Computed values

1. Ta (Im-3m), Co on Ta's site at the ⟨100⟩ edge dislocation, Burgers vector ⟨100⟩, line along ⟨011⟩, glide plane (011), one defect per 9.3 Å of line: GGA-PBEsol Co nearest-neighbour distance at the dislocation core 2.48 Å, q_Löwdin(Co) at the dislocation core 0.42 e, distance from the dislocation core center to the most stable site 1.4 Å, excess Voronoi cell volume at its preferred segregation site in the solute-free core -9.6 %